Calculated properties

| Compound | Symmetry | Case | Method | Remark | Result | experimental value |
|---|---|---|---|---|---|---|
| CsPd3Bi2 | R-3m | (0001) surface, another cut | r²SCAN+rVV10 | - | surface energy σ 0.4 J/m^2 | - |
| monoclinic Bi$_{2}$InS$_{4}$Cl | C2/m | - | DFT (r2SCAN) | - | r2SCAN electronic dielectric constant 9.41 | - |
| monoclinic TlCu$_{3}$Se$_{2}$ (thallium copper selenide) | C2/m | element: Cu, temperature: 600, vacancies: 0 | PET-MAD, by classical dynamics | - | decimal logarithm of the perfect-crystal copper-ion conductivity at 600 K (universal-potential molecular dynamics, estimate or upper limit) -2.20 S/cm | - |
| hexagonal Ni$_{3}$GaTe$_{2}$ (nickel gallium telluride) | P6$_{3}$/mmc | - | DFT (r2SCAN) | - | density ρ 7.41 g/cc; ΔE vs. competing phases -25 meV/atom; crystal binding energy relative to isolated atoms 3.86 eV/atom; total DOS at the Fermi energy 0.61 per eV per atom | - |
| orthorhombic Er$_{2}$Ru$_{2}$Pb intermetallic | Cmmm | - | DFT-PBEsol | 4f moments left out | magnetic moment 0.0 μ_B/atom | - |
| hexagonal SrZnOS | P6$_{3}$mc | - | DFT (r2SCAN) | - | atomic volume 19 Å3/atom | - |
| H–Si(NH)–O–Si–OH surface dimer (ε = +2%) | - | - | DFT-PBE | - | combined strain and steric hindrance energy 0.63 eV per dimer | - |
| crystal of germanium grown at 900 °C with gallium impurities at a density of 10^20.45 cm⁻³ | - | - | Our DFT code (r²SCAN) | - | log10 of the p-type carrier density in 1/cm³ 20.45; common logarithm of the solubility per cubic centimeter 20.94 | - |
| monoclinic YP$_{2}$ (yttrium phosphide) | P2$_{1}$/c | - | r²SCAN+rVV10 | - | atomic volume 20 Å3/atom | - |
| tetragonal CuGaCl$_{4}$ (copper gallium chloride) | P-42c | gap: HSE06, wavelength: 193, thickness: 500 | r²SCAN with independent particles and HSE06's gap, where absorption reaches 1 per μm | - | absorption onset (α = 1 μm⁻¹) 4.45 eV | - |
| hexagonal Ta$_{3}$BeB$_{5}$ (tantalum beryllium boride) | P-62m | - | DFT (r2SCAN) | - | density ρ 11.98 g/cc; ΔE vs. competing phases 15 meV/atom; crystal binding energy relative to isolated atoms 7.24 eV/atom; total DOS at the Fermi energy 0.20 per eV per atom | - |
| 10 µm of 3C-Al2GaInN4, doped to 1e16 cm⁻³ | - | - | PBE bands corrected to HSE06 with PBE electron-phonon scattering, in energy-diffusion and device equations | - | reverse breakdown voltage 1660 V | - |
| triclinic Cu$_{2}$SiSe$_{3}$ | P-1 | - | DFT (r2SCAN) | - | density ρ 4.85 g/cc; ΔE vs. competing phases 103 meV/atom; crystal binding energy relative to isolated atoms 3.61 eV/atom | Cu2SiSe3 (β, monoclinic, Cc): density = 5.15 g/cm³ |
| InAsO4 | P21/c | - | hybrid DFT (HSE06) | - | theoretical E$_{g}$^dir 2.57 eV | - |
| Tl displaced from its lattice site in GaAs at −2.5% strain | - | - | VASP (LDA) | - | minimum recoil energy for displacement 13.4 eV; minimum incident electron energy to displace an atom 728 keV; FP formation energy 4.97 eV; ΔV$_{rel}$ of the defect pair -7.45 Å3 | - |
| hexagonal WB$_{2}$P$_{4}$ | P6$_{3}$mc | - | HSE06 with spin-orbit coupling | - | theoretical band-gap energy 0.8 eV | - |